First-principles data

Q: What does HSE06 on r²SCAN geometries give for an In atom (bonded to 5 O; 3.68 Å from the defect) at an O vacancy (charge +2; the missing O was bonded to 4 In; nearest metals In at 2.3 Å, In at 2.7 Å, In at 2.7 Å, In at 2.8 Å and In at 3.4 Å) in amorphous In-Zn-O with In:Zn = 5:1 (remark: such values missed their lab check, which had only other elements; a learned potential made the glass)?
A: The C_Q(¹¹⁵In) is -281 MHz.

Q: What does LAK on r²SCAN geometries give for an In atom (bonded to 5 O; 3.66 Å from the defect) at an O vacancy holding one H (charge -1; as H on metal; the missing O was bonded to 2 In and 1 Ga; nearest metals Ga at 1.9 Å, In at 2.2 Å, In at 2.3 Å, In at 3.0 Å and In at 3.6 Å) in amorphous In-Ga-O with In:Ga = 2:1 (remark: such values missed their lab check, which had only other elements; a learned potential made the glass; it may ionize in a larger cell; metals trap two of the electrons, and in HSE06 such forms are almost never as stable as charge +1; includes a lasting rearrangement of the glass)?
A: The C_Q(¹¹⁵In) is -271 MHz.